DFT results

## In$_3$Rh$_7$ (110) (C2/m), 7.7 Å slab
vdW-DF-cx results
work function: 4.5 eV

## MgZrZn2 (P4/mmm), (110) surface, 6.5 Å film
GGA-PBEsol results
work function: 3.8 eV

## MnRh$_3$Sc$_2$ (100) (Cmmm), 6.5 Å slab
HSEsol results
work function: 4.2 eV

## BaIn$_2$Ir (11$\bar{2}$0) (R3m), 7.0 Å slab
GGA-PBEsol results
work function: 2.7 eV

## NiSbTe (P213), (001) surface, 9.4 Å film
MS-PBEl results
work function: 4.4 eV

## Hf2Pt3Pd (P4mm), (110) surface, 9.7 Å film
r²SCAN results
work function: 4.4 eV

## BaPt$_4$Si$_4$ (001) (I4/m), 6.9 Å slab
MS0 results
work function: 4.1 eV

## B$_2$Ti$_2$W (100) (P4/mbm), 9.0 Å slab
HSE results
work function: 3.9 eV

## C$_4$TiVZr$_2$ (11$\bar{2}$0) (R3m), 7.9 Å slab
vdW-DF2 results
work function: 4.0 eV

## As$_5$Sc$_6$Se (010) (C2/m), 5.7 Å slab
GGA-PBEsol results
work function: 4.1 eV

## N$_5$Nb$_2$Ti$_2$Zr (110) (I4mm), 8.7 Å slab
GGA-PBEsol results
work function: 2.8 eV

## CTi$_2$ (100) (Pnma), 9.9 Å slab
GGA-PBEsol results
work function: 2.8 eV